First-principles data

formula	space group	system	functional	result
BaZn3Ga	I4mm	-	OFR2	D(E) averaged from about 0.4 eV below to about 0.4 eV above E_F 0.549 states/eV per atom
Hf3Nb5Ru4	I4/mmm	-2% uniaxial strain along [001]	DFT (PBEsol)	D(E) averaged from about 0.4 eV below to about 0.4 eV above E_F 0.825 states/eV per atom; strain energy per atom 3.529 meV per atom; axial stress under uniaxial loading (tensile positive) -3.165 GPa
ordered Hf0.5Ti0.5Ge0.5Si1.5	C2	-	DFT (r2SCAN)	D(E) averaged from about 0.4 eV below to about 0.4 eV above E_F 0.321 states/eV per atom
ordered Ag5Si0.5Ge0.5	Imm2	-	AM05	D(E) averaged from about 0.4 eV below to about 0.4 eV above E_F 0.324 states/eV per atom